First-principles data

With rev-vdW-DF2//r2SCAN+rVV10, we obtain for the etch step (*O)ZrF3 + HF(g) → *OH + ZrF4(g) (HF breaking the last Zr-O back bond; once the site has reacted with 2 HF; Zr in place of the reacting Si atom; the site also has a dative bond to *OH) on α-cristobalite SiO2(101) slab terminated by 4.9 single Si–OH groups per nm² of surface (1.63 nm² cell) (remark: not checked against measurements) an E_ads of the reactant (negative if bound) of -0.55 eV, a ΔE (separated reactants → separated products) of 0.69 eV, an overall reaction energy at the best site identified (reactants and products both separated) of 0.58 eV, a relative energy of the adsorbed product state (separated reactants = 0) of -0.73 eV and an E_des of the gaseous product of 1.42 eV.